Calculated properties

Compound, System, Method, Remark, Isotropic ²⁷Al hyperfine coupling a [MHz], Axial ²⁷Al hyperfine coupling b (A∥ = a + 2b) [MHz]
wurtzite aluminum nitride, "Va_Al-Sc_Al associate, charge -2, spin 1/2, about C1 symmetry, nucleus: Al with 4 N at 1.87 to 1.90 Å, 1.87 Å from the atom with the most spin, the higher in isotropic coupling's size of 2 such", hybrid DFT (HSE06), the isotropic part lacks core polarization, -29.5, 1.24